First-principles data

Formula & Space group & Theory & Result \\
\hline
TaCuK₂S₄ & Fddd & r²SCAN+rVV10 & hole mass (along a) 1.1 m_e; hole mass (along b) 4.0 m_e; hole mass (along c) 21 m_e \\
TlCu2Br3 & Cmcm & r²SCAN+rVV10 & hole mass (along c) 1.5 m_e; hole mass (along a) 3.6 m_e; hole mass (along b) 7.3 m_e \\
Li6FeO4 & P42/nmc & r²SCAN+U & hole mass (in the ab plane) 16 m_e; hole mass (along c) 5.6 m_e \\
TiInCoTe₃ & P2₁/m & r²SCAN+rVV10 & hole mass (at 3° from the normal to the bc plane) 0.44 m_e; hole mass (along b) 0.61 m_e; hole mass (at 3° from c) 1.2 m_e \\